{"formula": "Ca2AlVO6", "sg": "Fm-3m", "xc": "PET-MAD-S 1.6 (machine-learned potential)", "longitudinal wave speed c_L in a polycrystal [km/s]": 9.358, "speed of sound (shear waves, polycrystal) [km/s]": 5.472, "Debye characteristic temperature from elastic data [K]": 829.1}
{"formula": "LaYSc2Sb2", "sg": "Imma", "xc": "PBEsol", "longitudinal wave speed c_L in a polycrystal [km/s]": 4.552, "speed of sound (shear waves, polycrystal) [km/s]": 2.545, "Debye characteristic temperature from elastic data [K]": 284.0}
{"formula": "Y2CoRu3P4", "sg": "C222", "xc": "PBEsol", "longitudinal wave speed c_L in a polycrystal [km/s]": 6.511, "speed of sound (shear waves, polycrystal) [km/s]": 3.732, "Debye characteristic temperature from elastic data [K]": 503.1}
{"formula": "La2OTeS", "sg": "Ima2", "xc": "PBEsol", "longitudinal wave speed c_L in a polycrystal [km/s]": 4.003, "speed of sound (shear waves, polycrystal) [km/s]": 1.828, "Debye characteristic temperature from elastic data [K]": 211.0}
{"formula": "In3YSb2Te6", "sg": "Cm", "xc": "r²SCAN", "longitudinal wave speed c_L in a polycrystal [km/s]": 2.474, "speed of sound (shear waves, polycrystal) [km/s]": 1.424, "Debye characteristic temperature from elastic data [K]": 144.3}
{"formula": "TiCo3B", "sg": "Pm-3m", "xc": "HISS", "longitudinal wave speed c_L in a polycrystal [km/s]": 7.588, "speed of sound (shear waves, polycrystal) [km/s]": 4.103, "Debye characteristic temperature from elastic data [K]": 630.7}
{"formula": "Rb2CuAuC4", "sg": "Pmmm", "xc": "AM05", "longitudinal wave speed c_L in a polycrystal [km/s]": 3.585, "speed of sound (shear waves, polycrystal) [km/s]": 1.927, "Debye characteristic temperature from elastic data [K]": 214.3}
{"formula": "Au3N (gold(I) nitride)", "sg": "Pm-3m", "xc": "rev-vdW-DF2", "longitudinal wave speed c_L in a polycrystal [km/s]": 3.224, "speed of sound (shear waves, polycrystal) [km/s]": 1.220, "Debye characteristic temperature from elastic data [K]": 152.3}